DFT results

Q: What does HSEsol give for RhPt5 (Cmmm)?
A: The minimum optical phonon frequency ω_min at the Γ point (imaginary modes negative) is 105.3 cm^-1.